Calculated properties

r2SCAN with semicore states gives a Zn atom (bonded to 5 O at 1.94 to 2.21 Å) in amorphous mixed oxide of indium, gallium and zinc in the atomic proportions 1:1:4 (sample 3, generated by quenching, no defect introduced) (remark: such values missed their lab check; a learned potential made the glass) a ⁶⁷Zn quadrupolar coupling constant C_Q of 18.2 MHz.
r2SCAN meta-GGA predicts that a Zn atom (bonded to 4 O; 2.36 Å from the defect) at interstitial H (charge +1; as a hydroxyl; nearest metals Zn at 2.4 Å, Zn at 2.5 Å, In at 2.6 Å, Ga at 2.9 Å and In at 3.0 Å) in melt-quenched amorphous InGaZnO4 (quench rate 3 K/ps) (remark: such values missed their lab check; a learned potential made the glass; includes a lasting rearrangement of the glass) has a ⁶⁷Zn quadrupolar coupling constant C_Q of 24.8 MHz and a quadrupolar asymmetry of 0.65.